First-principles data

r2SCAN+rVV10 gives a single W adatom on Al(111) under 3% of biaxial tension (remark: not checked against measurements; functionals disagree on its spin) a lowest hopping diffusion barrier of 0.576 eV and a barrier for replacement of a surface-layer atom by the adatom (exchange process) of 0.222 eV. DFT-HSE06 gives the P-P pair (P_In–P_In) in InP (indium monophosphide) (charge +1, spin 1/2, about C1 symmetry, nucleus: P with 1 P at 2.23 Å and 3 In at 2.59 to 2.64 Å, 4.1 Å from the atom with the most spin) (remark: this charge is never the stable one) a local spin population from Voronoi analysis of 0.073 electrons, a site-projected net spin of s character (PAW sphere) of 0.004 electrons, a net p-electron spin within the atom's projector augmented-wave sphere of 0.027 electrons and an atomic d spin population ρ_d (PAW sphere) of 0.004 electrons. binary-encounter-Bethe (BEB) theory on Hartree-Fock orbitals with an ωB97M-V threshold gives gaseous BFBr (name: bromofluoroboron) (remark: this method missed its lab check) a maximum total electron-impact ionization cross section of 6.36 Å². RPBE//rev-vdW-DF2 gives H2(ads) → 2 H(ads) on Al/Sc-terminated Al3Sc(111), Cl precoverage 8.6 nm⁻² (slab cell with a surface area of 1.16 nm²) (remark: not checked against measurements) a Δ_rE for separately adsorbed species of -0.26 eV. DFT (LDA) predicts that Pca2₁ HfO2 with 12.5% Gd on cation sites and 6.25% F on anion sites (at zero stress, one Hf28Gd4O60F4 SQS realization, spatially uniform switching, roles of polar and spacer layers exchanged) (remark: the same calculation in r2SCAN+rVV10 missed its lab check; another path to the same state is lower; real films switch at far lower fields) has an intrinsic coercive field from max. dE/dP along the path, forward switching of 23.4 MV/cm and an intrinsic coercive field from max. dE/dP along the path, backward switching of 12.0 MV/cm. HISS predicts that near-interface O interstitial in the m-HfO2(001)/a-SiO2 stack (2.3 Å into the monoclinic HfO2 from interface 2, bonded to 3 Hf at charge 0, bonded to 3 Hf at charge -2) (remark: one site in one model; a metastable level in HSE06; the defect moves or rebonds away from this site; the same calculation in HSE06 missed its lab check) has a Fermi level above the monoclinic HfO2 VBM at which charge states 0 and -1 have equal formation energy of 2.91 eV. DFT-r2SCAN predicts that the Li-B pair (Li_Mg–B_Mg) in MgO (magnesium monoxide) (q = 0) has an average Bader charge of 2 O atoms 1.4 Å from the defect center of -1.66 e, a q_Bader(O) for one atom 2.2 Å from the defect center of -1.65 e, a q_Bader(O) for one atom 2.4 Å from the defect center of -1.67 e, an average Bader charge of 2 Mg atoms 2.5 Å from the defect center of 1.66 e, a q_Bader(O) for one atom 2.6 Å from the defect center of -1.66 e and an average Bader charge of 2 O atoms 2.9 Å from the defect center of -1.66 e. r2SCAN on rescaled RPBE geometries gives Cl trapped at a vacancy in Fe in Im-3m (ferromagnetic) (remark: not checked against measurements; the small cell strains the interstitial, raising its energy; this functional tends to overestimate metals' moments) a log10 of the vacancy concentration per host atom required to trap 50% of the Cl at 100 °C of -59.5, a log10 of the vacancy concentration per host atom required to trap 50% of the Cl at 400 °C of -33.8 and a log10 of the vacancy concentration per host atom required to trap 50% of the Cl at 800 °C of -21.9.